Calculated properties

The reaction Hf(acac)* + F* + Sn(acac)2(g) → Hf(acac)2* + SnF(acac)(g) at a top Hf atom (originally bonded to 6 F) on amorphous HfF4 (a-HfF4) (1.39 nm² cell) was studied in rev-vdW-DF2//r2SCAN+rVV10 (remark: not checked against measurements; a state may be metastable; one site of one small amorphous model), where its energy of reaction for ligand uptake equals -0.34 eV.
Within PW6B95-D3(BJ)//ωB97X-D3(BJ), the ligand redistribution BCl3(g) + SiH3N(CH3)2(g) → BCl2N(CH3)2(g) + SiH3Cl(g) (remark: not checked against measurements) is found to have a H(products) − H(reactants) at 298 K of -108.9 kJ/mol.
The reaction O-H* + WCl5 → O-WCl4* + HCl on Cu native-oxide surrogate, Cu2O(100) with 5.6 bridging OH per square nanometer (1.43 nm² cell) was studied in rev-vdW-DF2//r2SCAN+rVV10 (remark: r2SCAN+rVV10 missed its lab check on barriers), where its apparent barrier (transition state vs. separated reactants) equals -1.15 eV.
Randomly placed Rh vacancies in RhAl (space group Pm-3m) (2.8 per 100 lattice sites, or 6% of the Rh sites) was studied in DFT (PBEsol), where its DOS at EF equals 0.23 states/(eV atom).
gaseous Co(SiH3)(CO)4⁺ (doublet, cation of: tetracarbonyl(silyl)cobalt) was studied in ωB97X-D3(BJ), where its Hirshfeld charge of the cobalt atom equals 0.06 e, its net charge on the silyl ligand from Hirshfeld analysis equals 0.16 e, its algebraically smallest Hirshfeld charge of an individual carbon monoxide ligand equals 0.19 e, its most positive Hirshfeld charge on a single CO ligand equals 0.20 e, its Hirshfeld ρs(Co) equals 1.01 and its Hirshfeld-partitioned spin population of the silyl substituent equals -0.07.
Within TASK on r2SCAN+rVV10 geometries, 2H-WS2 (P63/mmc) with Ta on 4.17% of the W sites (7.7×10²⁰ cm⁻³) (bulk layered crystal, periodic array of neutral dopants, at the undoped r2SCAN+rVV10 lattice, no spin-orbit coupling) (remark: the same calculation in HSE06 missed its lab check) is found to have a hole optical mass of 0.776 m₀ and a bare plasma energy of 1.17 eV.
A surface O atom (bonded to H and 2 Zr; 0.1 Å above the adsorbate-free surface's top heavy atom) beside reacted acetylacetone (enol) (split into C5H7O2 (on Zr) and H (on O)) on bare monoclinic ZrO2(-111) (coverage 0.75 per nm²) was studied in HSE06 ΔSCF on r2SCAN+rVV10 geometries (remark: its lab check passed, but had no case like this; other products may be lower), where its O 1s XPS peak position on a binding-energy scale zeroed at the adsorbate-free surface's vacuum level and calibrated with one measured line equals 536.66 eV and its oxygen 1s core-electron binding energy shift (ΔCEBE) from the same level in the substrate equals 1.48 eV.
gaseous Ni(MeCp)2⁺ (doublet, cation of: bis(methylcyclopentadienyl)nickel) was studied in ωB97X-D3(BJ), where its zero-point vibrational energy (ZPVE) equals 6.144 eV.
A C atom (in a molecule with no bond to the surface; bonded to 2 C and N) of intact adsorbed aniline on α-cristobalite SiO2(101) with 4.9 single silanols per nm² (coverage 0.61 per nm²) was studied in PBEsol ΔSCF on r2SCAN+rVV10 geometries (remark: its lab check passed, but had no case like this), where its C 1s XPS peak position on a binding-energy scale zeroed at the adsorbate-free surface's vacuum level and calibrated with one measured line equals 291.57 eV.
Within LAK on r2SCAN geometries, an O atom (bonded to 2 In and 1 Ga; 3.19 Å from the defect) at an O vacancy holding one H (charge -1; as H on metal; the missing O was bonded to 1 In, 1 Ga and 1 Zn; nearest metals Zn at 1.5 Å, Ga at 1.6 Å, In at 2.4 Å, Ga at 3.1 Å and Zn at 3.3 Å) in amorphous InGaZnO_x (In/Ga/Zn molar ratio 1/3/2) (remark: such values missed their lab check; a learned potential made the glass; the structure isn't a minimum in HSE06; metals trap two of the electrons, and in HSE06 such forms are almost never as stable as charge +1) is found to have a ¹⁷O C_Q of 4.72 MHz.
Within rev-vdW-DF2, AlH2(Me-amd)* on Al–Ni-terminated NiAl(110) (Me-amd: N,N'-dimethylacetamidinate) is found to have a ZPE change on adsorption of 0.01 eV, a sum of net atomic Bader charges over the adsorbate of 0.45 e, a ΔΦ upon adsorption (1 adsorbate per 0.94 nm²) of -1.75 eV and a maximum harmonic vibrational wavenumber of the adsorbate of 3057 cm^-1.
The reaction C2H5S* → C2H5* + S* at a full inhibitor layer of ethanethiol (bound by EtSH → C2H5S* + ½ H2; 5.9 per nm²) on clean Mo(110) (1.54 nm² cell) was studied in transition-state theory on r2SCAN+rVV10 (remark: this method missed its lab check on layers' densities and losses), where its Arrhenius activation energy of the forward reaction at 250 °C equals 0.57 eV, its log10 of the forward pre-exponential factor (in s⁻¹) at 250 °C equals 13.3, its decadic logarithm of the rate constant for the forward step in s⁻¹ at 250 °C equals 7.8 and its log₁₀ of the forward reaction rate per surface site (s⁻¹) at 250 °C, back reaction ignored equals 7.8.
Within detailed balance with unit sticking on r2SCAN+rVV10//rev-vdW-DF2, the C2H6 adsorbate on Ru(0001) (remark: the same calculation in rev-vdW-DF2 missed its lab check on binding energies) is found to have a log10 of the rate constant for desorption in s⁻¹ at 200 °C of 10.5, a log10 of the rate constant for desorption in s⁻¹ at 300 °C of 11.0 and a log10 of the rate constant for desorption in s⁻¹ at 400 °C of 11.4.
Within ωB97X-D3(BJ), gaseous Ir(CO)(PMe3)⁻ (singlet, anion of: carbonyl(trimethylphosphine)iridium) is found to have a centre-to-ligand Ir–C distance of 1.811 angstrom, an Ir–P distance of 2.177 angstrom and a C–Ir–P angle of 127 degrees.
Within transition-state theory with Eckart tunneling on ωB97M-V//ωB97X-D3(BJ), the gas-phase abstraction Ru(cymene)(chd) + H → Ru(cyclo[CH2CHCHCHCHCH])(cymene) + H2 (chd: 1,3-cyclohexadiene, cymene: p-cymene) (remark: not checked against measurements) is found to have a log10 of the fraction of collisions leading to reaction at 100 °C (high-pressure limit) of -4.3, a log10 of the fraction of collisions leading to reaction at 200 °C (high-pressure limit) of -4.0, a log10 of the fraction of collisions leading to reaction at 300 °C (high-pressure limit) of -3.7 and a log10 of the fraction of collisions leading to reaction at 400 °C (high-pressure limit) of -3.5.
the gas-phase dissociative electron attachment e⁻ + Nb(NtBu)Cl3 → NbCl3 + NtBu⁻ was studied in ωB97M-V//ωB97X-D3(BJ) (remark: not checked against measurements; the double hybrid and the other functionals disagree), where its thermochemical onset at 0 K equals 5.18 eV.